{"formula": "Mo2Si", "sg": "I4/mcm", "case": "(112) surface", "xc": "DFT (r2SCAN)", "work function Φ [eV]": 4.2}
{"formula": "HgAg₂GeTe₄", "sg": "I4̄2m, #121", "xc": "r2SCAN+rVV10", "E_f [eV/atom]": -0.1}
{"formula": "monoclinic wolframite NbScO₄", "xc": "DFT (r2SCAN)", "net spin moment [μB/atom]": 0.0}
{"formula": "Fe₁₇Zr₂", "sg": "P6₃/mmc, #194", "xc": "DFT (r2SCAN)", "crystal density [g cm⁻³]": 7.50, "energy above the lowest-energy combination of other phases [meV/atom]": 56, "crystal binding energy relative to isolated atoms [eV/atom]": 4.79, "electronic DOS g(EF) [per eV per atom]": 0.46}
{"formula": "V₂Zn₂O₇", "sg": "P1̄, #2", "xc": "hybrid DFT (HSE06)", "theoretical bandgap energy [eV]": 4.2}
{"formula": "Co₃La₄GeC₃", "sg": "Pm3̄n, #223", "xc": "a learned potential, on a structure that the potential relaxed and DFT didn't", "V_MLIP (MLIP-relaxed geometry, not DFT-relaxed) [A^3/atom]": 18.83, "MLIP formation energy (MLIP-relaxed structure, no DFT relaxation) [eV/atom]": -0.298, "MLIP energy above competing phases (MLIP-relaxed structure, no DFT relaxation) [meV/atom]": 93}
{"formula": "h-ScN", "expt.": "ScN (cubic, Fm-3m): density = 4.21 g/cm³ (theoretical density); ScN (rock-salt, Fm-3m): cohesive energy = 6.7 eV per atom", "xc": "DFT (r2SCAN)", "crystal density [g cm⁻³]": 3.66, "crystal binding energy relative to isolated atoms [eV/atom]": 6.47}
{"formula": "PtCuSe₂", "sg": "P2/m, #10", "xc": "r2SCAN+rVV10", "crystal density [g cm⁻³]": 9.17, "energy above the lowest-energy combination of other phases [meV/atom]": 40, "crystal binding energy relative to isolated atoms [eV/atom]": 4.21, "electronic DOS g(EF) [per eV per atom]": 0.21}